First-principles data

We ran r²SCAN+rVV10 on a free-standing (001) slab of polar orthorhombic (Pca21) Hf₀.₅Zr₀.₅O₂ with 6 cation layers (polar axis c, Hf and Zr in alternate planes, with 2 × (OH⁻ added on the positive face and H⁺ added on the negative face) per 26 Å² cell, faces named by its polarization as cut) (remark: not checked against measurements; the film left that phase as it relaxed, and what it became depends on the search) and found that its average M–O_2c bond length on the positive polar face is 1.99 Å, its mean net Bader charge of O coordinated to 2 metal atoms at the positive polar face is -1.24 e, its average M–O_3c bond length on the positive polar face is 2.12 Å, its mean net Bader charge of O coordinated to 3 metal atoms at the positive polar face is -1.32 e, its mean bond distance to the cations for 2-coordinate OH on the positively polarised face is 2.17 Å and its mean net charge from Bader analysis of OH with 2 cation neighbours on the polarisation's positive face is -0.68 e.

When a free-standing (111) film of 10 cation layers cut from monoclinic (P21/c) ZrO2 (bare) is calculated with r²SCAN+rVV10 (remark: not checked against measurements), the avg. bond length of surface O (CN = 2) is 2.01 Å, the Bader partial charge averaged over surface oxygen atoms bridging 2 cations is -1.26 e, the avg. bond length of surface O (CN = 3) is 2.16 Å, the Bader partial charge averaged over surface oxygen atoms bridging 3 cations is -1.34 e, the avg. bond length of surface O (CN = 4) is 2.22 Å and the Bader partial charge averaged over surface oxygen atoms bridging 4 cations is -1.35 e.